First-principles data

| compound | space group | system | method | remark | result |
|---|---|---|---|---|---|
| Al$_{8}$P$_{7}$As | Cm, No. 8 | keeping the Ga$_{8}$P$_{7}$As lattice | rSCAN | - | directionally averaged hole effective mass (harmonic mean) 0.241 m_e |
| beta-Si3N4 | P63/m | - | PBEsol+D3(BJ) | - | directionally averaged hole effective mass (harmonic mean) 1.000 m_e |
| NaH$_{6}$TeO$_{6}$F | R3, No. 146 | - | DFT-PBEsol | doubtful | directionally averaged hole effective mass (harmonic mean) 6.267 m_e |
| Ca$_{2}$Ta$_{2}$O$_{7}$ (calcium pyrotantalate) | Fd$\bar{3}$m, No. 227 | +1.5% biaxial strain parallel to (111), zero out-of-plane strain | DFT-PBEsol | - | directionally averaged hole effective mass (harmonic mean) 1.595 m_e; E$_{strained}$ − E$_{unstrained}$ 6.248 meV per atom; half-trace of the in-plane stress tensor (compression negative) 5.457 GPa |
| CdSbAlS4 | I-4 | - | DFT-PBEsol | - | directionally averaged hole effective mass (harmonic mean) 0.759 m_e |
| In3GaAlSb5 | P1 | P1 order with 47% unlike pairs | mBJ | - | directionally averaged hole effective mass (harmonic mean) 0.080 m_e |
| Ga$_{3}$In$_{2}$YSc$_{3}$N$_{9}$ | P31m, No. 157 | -3% [1$\bar{1}$00] uniaxial strain, lateral dimensions fixed | DFT-PBEsol | doubtful | directionally averaged hole effective mass (harmonic mean) 0.613 m_e |
| Mo4S5Se3 | P3m1 | - | SCAN | - | directionally averaged hole effective mass (harmonic mean) 0.911 m_e |
| La2AsF2Cl | P4mm | - | DFT-PBE | doubtful | directionally averaged hole effective mass (harmonic mean) 0.336 m_e |
| HfTiO$_{4}$ (hafnium titanate) | P2$_{1}$2$_{1}$2, No. 18 | (001) biaxial strain, ε = -3% | DFT-PBE | - | directionally averaged hole effective mass (harmonic mean) 1.201 m_e; half-trace of the in-plane stress tensor (compression negative) -9.919 GPa |
| FeS$_{2}$ (iron disulphide) | Pnnm, No. 58 | keeping the FeSe$_{2}$ lattice | DFT-PBE | doubtful | directionally averaged hole effective mass (harmonic mean) 2.067 m_e |
| Mo$_{2}$SSe$_{2}$Te | P3m1, No. 156 | +1.5% biaxial strain parallel to (0001), zero out-of-plane strain | DFT-PBEsol | - | directionally averaged hole effective mass (harmonic mean) 0.910 m_e |
| HfSiC2 | P63mc | -0.8% biaxial strain in the (0001) plane | DFT-PBE | doubtful | directionally averaged hole effective mass (harmonic mean) 1.095 m_e |
| Sn$_{2}$Pb$_{3}$Se$_{2}$Te$_{3}$ | I4mm, No. 107 | -3% uniaxial strain parallel to [110] | DFT-PBEsol | doubtful: the gap is so narrow that the bands may be inverted | directionally averaged hole effective mass (harmonic mean) 0.218 m_e |
| Cs2ZrF6 | P-3m1 | - | revPBE | doubtful | directionally averaged hole effective mass (harmonic mean) 2.703 m_e |
| AgTaO$_{3}$ (silver tantalate) | R$\bar{3}$c, No. 167 | +4.5% uniaxial strain parallel to [1$\bar{1}$00] | DFT-PBEsol | doubtful | directionally averaged hole effective mass (harmonic mean) 1.585 m_e |